Formula	System	Method	Remark	Result
AlN(0001), with three F for every four top Al atoms	band of the Al-F stretch of F bonded to Al (3 modes per cell), 1.0 nm² cell	r2SCAN+rVV10	the slab has an unscreened polarization field	intensity-weighted ⟨ν̃_harm⟩ 818 cm^-1
an N vacancy in a stack of amorphous Ta2O5 between TiN(001) electrodes with 5.2 more O per nm²	4.3 Å inside the electrode from interface 1, at a site bonded to 6 Ti, 8.6×10¹³ per cm²	DFT (r2SCAN)	one site in one model; only its sign was checked against measurements	ΔΦB,n (> 0 when the effective work function increases) 0.04 eV